AgBiTeSe (R3m) by DFT-PBEsol -> bulk modulus B_0 64 GPa